First-principles data

Compound	Space group	System	Functional	Remark	Result
In2Ni	Fddd	(100) face, film 7.9 angstroms in thickness	DFT (PBEsol)	-	surface energy γ 0.92 J m⁻²
IrCeGe3	I4mm	(100) face, film 4.4 angstroms in thickness	DFT (PBEsol)	doubtful	total magnetic moment per atom 0.07 Bohr magnetons per atom
AlHgCsF6	P312	neutral Cs_i center, 27-atom host supercell	PBEsol+SOC	doubtful: the run may have ended in a false, metastable or unconverged electronic or spin state	net spin magnetisation per cell 0.006 μB; highest spin magnetic moment among all atomic sites 0.013 μB
RuV11	Immm	(001) face, film 12.5 angstroms in thickness	HSE06 hybrid DFT	-	vacuum work function 4.96 eV
SnZn2SiAs4	P1	-	DFT (PBEsol)	-	heat of formation -0.12 eV atom⁻¹
NiMn3	I4/mmm	(100) face, film 7.0 angstroms in thickness	r2SCAN meta-GGA	-	near-Fermi-level density of states (DOS, window half-width ≈ 0.2 eV) 0.932 states/eV per atom; near-EF spin polarization -6.20 %; highest spin magnetic moment among all atomic sites 3.740 μB
SiC (carborundum)	P3m1	Se_C center (site 5 of 5), 1/20 substitution	DFT-LDA	doubtful: it includes the strain energy of another functional's geometry	substitution energy 3.50 eV
SnAl2CdO6	P-3m1	Ag_Cd center, 1/4 substitution	LAK	doubtful: the moment doesn't fit the electron count, so bands are partly filled on this k-mesh	net spin magnetisation per cell 1.162 μB; highest spin magnetic moment among all atomic sites 0.558 μB